According to HSE06, SrEuGe₂N₄ (#82) has a calculated energy band gap of 2.52 eV.
At the r2SCAN+rVV10 level, Ba₂LaUS₆ (#14) shows an atomic volume of 28.7 Å^3/atom.
At the r2SCAN level, YPd₂In₇ (#139) shows a 400–700 nm absorption cross section per volume of a sphere in water in the small-particle limit of 14 μm²/μm³ and a 700–1350 nm absorption cross section per volume of a sphere in water in the small-particle limit of 4.0 μm²/μm³.
According to r2SCAN+U, Co₂F₅ (#9) has a linear pressure coefficient of Eg of -23.9 meV/GPa, a calculated dE_g/d ln V of 1.29 eV, a calculated volume deformation potential of the minimum direct band gap of 1.29 eV, a logarithmic volume derivative of the magnetic moment of 0.03 and a bulk modulus −V(∂P/∂V) of 54.0 GPa.
According to r2SCAN+rVV10, LiBaInSb₂ (#119) has a formation enthalpy of -0.83 eV per atom.
According to r2SCAN, TiNb (#129) has a worst-axis ρ0λ of 8.82 ×10⁻¹⁶ Ω m².
According to r2SCAN, CuAg₂Au (#129) has an average Cu Bader charge of 0.27 e, an average Ag Bader charge of 0.09 e and an average Au Bader charge of -0.45 e.
At the r2SCAN+rVV10 level, In2GaBi (P4/mmm) shows an atomic volume of 25.7 Å^3/atom.
According to r2SCAN, Sc₄SiAsS₂ (#10) has a Sc 3d electron count per atom (filled states) of 1.8, a band center ε_3d − EF of occupied Sc states of -3.09 eV, a Si 3p electron count per atom (filled states) of 3.4, a band center ε_3p − EF of occupied Si states of -2.08 eV, an As 4s electron count per atom (filled states) of 1.6 and a band center ε_4s − EF of occupied As states of -11.45 eV.
According to r2SCAN+rVV10, BaAu₂Bi₂ (#139) has an ε2^inter(3 eV) of 15 and an ε2^inter(5 eV) of 7.6.
According to r2SCAN+rVV10, CsRbEu2Sb2 (P4mm) has a mn* parallel to the (001) plane of 1.1 m_e and an electron effective mass along c of 0.57 m_e.
At the r2SCAN level, La₅Ga₂Sn₅ (#12) shows a Ga 4p electron count per atom (filled states) of 2.1, a band center ε_4p − EF of occupied Ga states of -2.77 eV, a Sn 5s electron count per atom (filled states) of 1.3, a band center ε_5s − EF of occupied Sn states of -7.23 eV, a Sn 5p electron count per atom (filled states) of 2.7 and a band center ε_5p − EF of occupied Sn states of -2.04 eV.
At the r2SCAN+U+rVV10 level, Ag₂MnSnBr₆ (#148) shows an energy offset ΔE to the next same-spin valence band of 0.01 eV.
According to r2SCAN, ZrNbAl (#139) has a 400–700 nm absorption cross section per volume of a sphere in water in the small-particle limit of 14 μm²/μm³ and a 700–1350 nm absorption cross section per volume of a sphere in water in the small-particle limit of 5.7 μm²/μm³.
According to r2SCAN, SrMg2IrGa (P4/mmm) has a worst-axis ρ0λ of 39.0 ×10⁻¹⁶ Ω m² and a current spin polarization of 20 %.
According to r2SCAN, Sc7Cl10 (C2/m) has an average Sc Bader charge of 1.17 e and an average Cl Bader charge of -0.77 e.